Calculations on RbAg<sub>2</sub>ZnF<sub>5</sub> [Immm] with r2SCAN meta-GGA yield a mean Bader charge (Rb) of 0.90 e, a mean Bader charge (Ag) of 0.77 e, a mean Bader charge (Zn) of 1.50 e and a mean Bader charge (F) of -0.79 e.